| Formula | Symmetry | Theory | Result |
|---|---|---|---|
| Hf$_{4}$VN$_{4}$ | I4/m | r²SCAN | nearest-neighbour bond length d(Hf–N) 2.17 Å; nearest-neighbour bond length d(V–N) 2.20 Å |
| FeRhPd | I4mm | r²SCAN | real relative permittivity (n² − k²) at 633 nm -12; imaginary part of the relative permittivity at 633 nm 27 |
| VCoNi | Cmcm | r²SCAN | imaginary part of the interband dielectric function at 3 eV 26; imaginary part of the interband dielectric function at 5 eV 8.3 |
| K$_{3}$Sb$_{2}$ | C2/c | r2SCAN+rVV10 | formation enthalpy -0.5 eV atom⁻¹ |
| C$_{10}$H$_{14}$N$_{8}$O$_{2}$ | P-1 | HSE | calculated E$_{g}$^dir 2.64 eV; calculated band gap with SOC 2.24 eV |
| Rb$_{3}$H$_{3}$P$_{2}$O$_{8}$ | C2/m | r²SCAN | calculated E$_{g}$^dir 5.89 eV |
| BaInSi | Imma | r²SCAN | Ba 5d partial density of states at the Fermi level per eV per Ba atom 0.37; In 5s partial density of states at the Fermi level per eV per In atom 0.041; In 5p partial density of states at the Fermi level per eV per In atom 0.33; Si 3p partial density of states at the Fermi level per eV per Si atom 0.16 |
| InNbF$_{6}$ | R-3 | r²SCAN | stiffness coefficient c$_{11}$ 10.7 GPa; stiffness coefficient c$_{12}$ 3.9 GPa; stiffness coefficient c$_{13}$ 8.4 GPa; stiffness coefficient c$_{33}$ 16.8 GPa; stiffness coefficient c$_{44}$ 4.8 GPa; stiffness coefficient c$_{14}$ -2.4 GPa |